Formula & Method & Hirshfeld charge on the Si in the product [e] & Hirshfeld charge on the Ge in the product [e] \\
\hline
the gas-phase insertion SiH2I2 + GeH2 → GeH2ISiH2I & ωB97X-D3(BJ) & 0.19 & 0.19 \\